[RPA@r2SCAN] Sc2Hf2CoIrCu2 [P-4m2] (remark: doubtful: it includes the strain energy of another functional's geometry): enthalpy of mixing ΔH_mix from the F-43m end members ScHfIrCu and ScHfCoCu = 2.933 meV/atom
[BEEF-vdW] Sc4Hf4Co3IrCu4 [P-43m] (remark: doubtful: it includes the strain energy of another functional's geometry): enthalpy of mixing ΔH_mix from the F-43m end members ScHfIrCu and ScHfCoCu = 1.494 meV/atom